## Mg₂Mn₂SeTe₃ (space group P3m1, #156)
DFT-PBE results
remark: not the ground state
ρ_calc: 5.267 g/cm^3
average nearest-neighbor distance: 2.877 Å
unit cell dimension a: 4.105 Å
c-axis lattice parameter: 13.40 Å
average first-shell bond length around the Mg site: 2.976 Å

## W₃VGeSi₇ (space group Cm, #8)
DFT-r2SCAN results
ρ_calc: 8.975 g/cm^3
average nearest-neighbor distance: 2.584 Å
unit cell dimension a: 8.463 Å
lattice parameter b: 3.211 Å
c-axis lattice parameter: 12.41 Å
lattice angle β of the conventional cell: 107.0 °

## cubic barium zirconium oxide (space group Pm3̄m, #221), -0.75% biaxial strain in the (001) plane
DFT (LDA) results
ρ_calc: 6.446 g/cm^3
average nearest-neighbor distance: 2.241 Å
shortest Zr nearest-neighbour distance: 2.065 Å
longest Zr bond length in the first coordination shell: 2.088 Å
out-of-plane strain ε_⊥ for the (001) orientation: 0.387 %
expt.: unstrained BaZrO3 (cubic perovskite, Pm-3m): density 6.23 g/cm³ (theoretical density)

## Ag₅CuSn₆ (space group P3̄m1, #164)
DFT-PBEsol results
ρ_calc: 8.380 g/cm^3
average nearest-neighbor distance: 2.744 Å
unit cell dimension a: 4.297 Å
c-axis lattice parameter: 16.29 Å
average Ag-site bond length (8 nearest neighbors): 2.822 Å

## Ga2AlAs3 (space group C222)
DFT-PBE results
ρ_calc: 4.571 g/cm^3
average nearest-neighbor distance: 2.484 Å
unit cell dimension a: 5.744 Å
lattice parameter b: 17.23 Å
c-axis lattice parameter: 5.743 Å

## RbAlO₂ (rubidium aluminate) (space group Fd3̄m, #227), +1.5% biaxial strain in the (110) plane
DFT-PBE results
ρ_calc: 3.516 g/cm^3
average nearest-neighbor distance: 2.163 Å
shortest Al nearest-neighbour distance: 1.761 Å
longest Al bond length in the first coordination shell: 1.778 Å
out-of-plane strain ε_⊥ for the (110) orientation: -0.871 %

## Hf2V (space group P-6m2)
DFT-PBEsol results
ρ_calc: 12.07 g/cm^3
average nearest-neighbor distance: 2.788 Å
unit cell dimension a: 4.681 Å
c-axis lattice parameter: 2.959 Å
average first-shell bond length around the Hf site: 3.016 Å

## Ni₄AgCuIn₂ (space group Pm, #6)
DFT-PBEsol results
ρ_calc: 9.792 g/cm^3
average nearest-neighbor distance: 2.557 Å
unit cell dimension a: 5.324 Å
lattice parameter b: 4.303 Å
c-axis lattice parameter: 5.383 Å
lattice angle β of the conventional cell: 119.0 °

## Mg₃In₂O₅F₂ (space group I4/mmm, #139)
DFT-PBEsol results
ρ_calc: 4.436 g/cm^3
average nearest-neighbor distance: 2.060 Å
unit cell dimension a: 4.065 Å
c-axis lattice parameter: 19.05 Å
average first-shell bond length around the Mg site: 2.641 Å

## CrFePtPd (space group Pmm2, #25)
DFT-PBEsol results
ρ_calc: 12.68 g/cm^3
average nearest-neighbor distance: 2.651 Å
unit cell dimension a: 2.698 Å
lattice parameter b: 3.720 Å
c-axis lattice parameter: 5.343 Å
average Pd-site bond length (12 nearest neighbors): 2.671 Å

## GeAs₂S₂Te₂ (space group I4̄m2, #119)
DFT-PBEsol results
ρ_calc: 5.664 g/cm^3
average nearest-neighbor distance: 2.654 Å
unit cell dimension a: 5.569 Å
c-axis lattice parameter: 10.24 Å
average As-site bond length (6 nearest neighbors): 2.762 Å

## Au₂GeP₂ (space group Cmcm, #63)
DFT-PBE results
ρ_calc: 8.670 g/cm^3
average nearest-neighbor distance: 2.343 Å
unit cell dimension a: 3.176 Å
lattice parameter b: 11.34 Å
c-axis lattice parameter: 11.25 Å
average Ge-site bond length (9 nearest neighbors): 3.199 Å

## ZnCdV₂O₇ (space group C2/m, #12), C2 order with 67% unlike pairs
DFT-PBEsol results
ρ_calc: 4.571 g/cm^3
average nearest-neighbor distance: 1.789 Å
unit cell dimension a: 10.71 Å
lattice parameter b: 8.803 Å
c-axis lattice parameter: 6.652 Å
lattice angle β of the conventional cell: 114.9 °

## GeS (space group Fm-3m)
rVV10 results
ρ_calc: 4.163 g/cm^3
average nearest-neighbor distance: 2.754 Å
unit cell dimension a: 5.507 Å
minimum pair distance r_min around Ge sites: 2.754 Å
expt.: GeS (amorphous): density 3.31 g/cm³ (red-brown form, specific gravity)

## Ir₃Al (space group P3̄m1, #164)
DFT-PBE results
ρ_calc: 17.52 g/cm^3
average nearest-neighbor distance: 2.636 Å
unit cell dimension a: 2.779 Å
c-axis lattice parameter: 8.554 Å
average Ir-site bond length (12 nearest neighbors): 2.739 Å

## CSi₃ (space group P3̄m1, #164)
DFT-PBE results
ρ_calc: 2.691 g/cm^3
average nearest-neighbor distance: 2.031 Å
unit cell dimension a: 3.409 Å
c-axis lattice parameter: 11.80 Å
average C-site bond length (4 nearest neighbors): 2.011 Å

## LiNbBr6 (space group R-3)
DFT-PBEsol results
ρ_calc: 4.440 g/cm^3
average nearest-neighbor distance: 2.539 Å
unit cell dimension a: 6.516 Å
c-axis lattice parameter: 17.68 Å
average Br-site bond length (2 nearest neighbors): 2.611 Å

## LaB₂ (space group I4/mmm, #139)
DFT-PBE results
ρ_calc: 4.681 g/cm^3
average nearest-neighbor distance: 1.934 Å
unit cell dimension a: 4.040 Å
c-axis lattice parameter: 6.978 Å
average first-shell bond length around the B site: 1.542 Å

## PbRuO2S (space group P4/mmm)
DFT-PBE results
ρ_calc: 7.978 g/cm^3
average nearest-neighbor distance: 2.243 Å
unit cell dimension a: 3.962 Å
c-axis lattice parameter: 4.936 Å
average Pb-site bond length (4 nearest neighbors): 2.802 Å

## SiC₇ (space group P4̄3m, #215), +2% biaxial strain in the (001) plane
DFT-PBE results
ρ_calc: 3.260 g/cm^3
average nearest-neighbor distance: 1.648 Å
shortest Si nearest-neighbour distance: 1.780 Å
longest Si bond length in the first coordination shell: 1.780 Å
out-of-plane strain ε_⊥ for the (001) orientation: -0.811 %

## Pb₂ZrTiO₆ (lead zirconate titanate 50/50) (space group P4/mmm, #123)
DFT-PBEsol results
ρ_calc: 8.231 g/cm^3
average nearest-neighbor distance: 2.148 Å
unit cell dimension a: 5.682 Å
c-axis lattice parameter: 4.059 Å
average Pb-site bond length (12 nearest neighbors): 2.851 Å

## PTaC₂ (space group R3m, #160)
PBE+D3(BJ) results
ρ_calc: 8.501 g/cm^3
average nearest-neighbor distance: 1.856 Å
unit cell dimension a: 3.034 Å
c-axis lattice parameter: 17.34 Å
average P-site bond length (3 nearest neighbors): 1.822 Å

## Pb₂ZrSnO₆ (space group P4mm, #99), P4mm order with 33% unlike pairs
DFT-PBE results
ρ_calc: 8.196 g/cm^3
average nearest-neighbor distance: 2.162 Å

## LuVHg (space group I4mm, #107)
DFT-PBEsol results
remark: not the ground state
ρ_calc: 11.58 g/cm^3
average nearest-neighbor distance: 2.948 Å
unit cell dimension a: 3.586 Å
c-axis lattice parameter: 9.508 Å
average Lu-site bond length (12 nearest neighbors): 3.132 Å